Computed values

- YPt2Ag (#139): r2SCAN meta-GGA CIELAB lightness L* 81, a* coordinate in CIELAB color space -1, color parameter b* 4, C*ab 4
- Mg4RhBi (#15): r2SCAN meta-GGA CIELAB lightness L* 76, a* coordinate in CIELAB color space 2, color parameter b* -3, C*ab 4
- ordered Hf2Sn0.5Ge0.5 (#124): r2SCAN meta-GGA CIELAB lightness L* 73, a* coordinate in CIELAB color space 1, color parameter b* 0.00, C*ab 1
- CaAg5In (#119): r2SCAN meta-GGA CIELAB lightness L* 89, a* coordinate in CIELAB color space 0.00, color parameter b* 11, C*ab 11